Calculations on BeZn3Te4 (space group No. 215) with r2SCAN yield a dE_g/dT near 300 K (fixed lattice, r2SCAN phonons) of -0.345 meV/K.
With r2SCAN, we obtain for beryllium telluride (BeTe) (space group No. 216) a dE_g/dT near 300 K (fixed lattice, r2SCAN phonons) of -0.298 meV/K.